Computed values

At the DFT-r2SCAN level, monoclinic NaCoZrSe3 [P2_1/m] shows an average QTAIM atomic volume of Na of 10.1 Å^3, an average QTAIM atomic volume of Co of 13.5 Å^3, an average QTAIM atomic volume of Zr of 13.4 Å^3 and an average QTAIM atomic volume of Se of 32.9 Å^3.
At the DFT-r2SCAN level, Ag5GaAl [Cmcm] shows a plasma frequency of 5.87 eV, an rms electron group velocity at EF of 9.77 ×10⁵ m/s, a ρ0 × λ of 14.9 ×10⁻¹⁶ Ω m², a lowest plasma frequency ωp of 4.81 eV, a maximum plasma energy ħω_p of 6.37 eV and an electrical resistivity times electron mean free path (ρ·λ) for transport along the best axis of 12.7 ×10⁻¹⁶ Ω m².
At the DFT-r2SCAN level, MnPd12Sn3 [P4/mmm] shows a m(Mn) of 4.21 μ_B.
At the r²SCAN+rVV10 shifted to the HSE06 gap level, orthorhombic SrYCuTe3 [Pnma] shows a na(589 nm) of 3.28, a nb(589 nm) of 3.24 and an index of refraction for c-polarized light (589 nm) of 3.28.
According to r²SCAN+rVV10, orthorhombic C6H6CuN5 [Pmmn] has an effective mass of electrons along the crystallographic b axis of 1.6 m₀, an electron effective mass along the a axis of 2.4 m₀ and an electron effective mass along [001] of 12 m₀.
At the r²SCAN+rVV10 shifted to the HSE06 gap level, trigonal YInSe3 [P3m1] shows a calculated absorption onset relative to the band gap of 0.16 eV, a direct absorption onset at α = 10 μm⁻¹ of 2.97 eV, an α_dir(589 nm) of 3.0 per μm and a η_max of an ideal 0.5 μm thick solar cell (direct transitions only) of 26.9 %.
At the DFT-r2SCAN level, rhombohedral NaMo6Se8 [R-3] shows an interband contribution to ε2 at 0.5 eV of 19, an interband contribution to ε2 at 0.75 eV of 12, an interband contribution to ε2 at 1 eV of 6.4, an interband contribution to ε2 at 1.25 eV of 4.5, an interband contribution to ε2 at 1.5 eV of 2.9 and an interband contribution to ε2 at 2 eV of 5.5.
According to DFT-HSE06, Na2MgH4 [I41/acd] has a calculated energy band gap of 4.5 eV.
According to r²SCAN+rVV10, Na2GeBr4 [Pbam] has a Bader partial charge averaged over Na sites of 0.88 e, a Bader partial charge averaged over Ge sites of 1.02 e and a Bader partial charge averaged over Br sites of -0.70 e.
At the r²SCAN+U level, cubic Cu3ZnFe4O12 [Im-3] shows a solar energy absorption of an opaque layer of 68 %, a luminous transmittance T_lum for a 10 nm thin film of 56 % and an average imaginary part of the interband relative permittivity (800–2500 nm) of 11.
According to DFT-r2SCAN, tetragonal Pt12ZnSn3 [P4/mmm] has a 5p orbital population per Sn atom (occupied states) of 2.5 and an occupied Sn 5p band center relative to the Fermi level of -5.27 eV.
At the DFT-r2SCAN level, monoclinic Tc2P3 [C2/m] shows an elastic constant C44 of 133 GPa, an elastic constant C55 of 132 GPa, an elastic constant C66 of 181 GPa, an elastic constant C15 of 32.4 GPa, an elastic constant C25 of -14.5 GPa and an elastic constant C35 of 38.1 GPa.
At the r²SCAN+rVV10 level, triclinic KAg2IrBr8 [P-1] shows a formation energy from the elements of -0.6 eV/atom.
At the DFT-r2SCAN level, Sr2Zr2Sb2OF2 [I4/mmm] shows a normalized volume derivative of the magnetic moment, (V/M)(dM/dV) of 2.06 and an incompressibility K of 61.3 GPa.
At the DFT-r2SCAN level, Rb3BeH5 [I4/mcm] shows an electron mass m* in the basal (ab) plane of 1.5 m₀ and an electron effective mass along [001] of 0.57 m₀.
At the DFT-r2SCAN level, monoclinic Ni3GeS4 [C2] shows an effective hole mass 27° away from the [101] direction of 0.86 m₀, a hole effective mass along [010] of 1.1 m₀ and an effective hole mass 17° away from the [10−1] direction of 2.2 m₀.
According to r²SCAN+U shifted to the HSE06 gap, trigonal TlU(AsO4)2 [P-3m1] has a static index of refraction (electronic only) of 1.82, an ε∞ of 3.33, a n at 589 nm of 1.87, a birefringence in the long-wavelength limit of 0.061, a Δn(589 nm) of 0.064 and an Abbe coefficient of 26.
At the DFT-HSE06 level, rhombohedral Na3Sc3RuO8 [R-3m] shows a calculated minimum direct band gap of 2.12 eV.
According to DFT-r2SCAN, rhombohedral Sc4NiIr2 [R-3m] has a ρλ figure of merit along the worst transport axis of 14.6 ×10⁻¹⁶ Ω m².
According to DFT-r2SCAN, monoclinic Ta2CoSi2 [C2/m] has a ρλ figure of merit along the worst transport axis of 46.2 ×10⁻¹⁶ Ω m².
According to DFT-r2SCAN, tetragonal LaRhPtGe2 [P4/nmm] has a DOS at EF of 0.39 per eV per atom.
According to r²SCAN+rVV10 shifted to the HSE06 gap, monoclinic K3Dy2HoSe6 [C2/m] (remark: 4f levels left out) has a direct absorption onset at α = 1 μm⁻¹ of 3.55 eV, a calculated absorption onset relative to the band gap of 0.84 eV, a direct absorption onset at α = 10 μm⁻¹ of 3.64 eV, an α_dir(589 nm) of 0.00 per μm and a η_max of an ideal 0.5 μm thick solar cell (direct transitions only) of 0.8 %.
At the r²SCAN+rVV10 level, tetragonal Ba3PbCl8 [I4/mmm] shows a principal EFG component Vzz at the Pb site of 0.022 ×10²¹ V/m², a ηQ(Pb) of 0.00, a principal EFG component Vzz at the Cl site of 2.77 ×10²¹ V/m², a ηQ(Cl) of 0.06, an absolute value of eQV_zz/h at the chlorine nucleus of 5.47 MHz and a highest-frequency Cl NQR line of 2.74 MHz.
According to DFT-r2SCAN, Mg6PdGa3 [P21/m] has a minimum Mg–Pd interatomic distance of 2.69 Å and a minimum Mg–Ga interatomic distance of 2.78 Å.